- HfMn₆Sn₆ (space group #191), (0001)-layered antiferromagnetic order: PBE average volume per atom 17 Å3/atom
- Tl₃Br₂I (space group #187), [0001] axis strained by +1%, remaining dimensions unchanged: PBEsol average nearest-neighbor distance 3.316 Å, smallest first-neighbour distance of thallium 3.287 Å, longest Tl–neighbour distance in the first coordination sphere 3.437 Å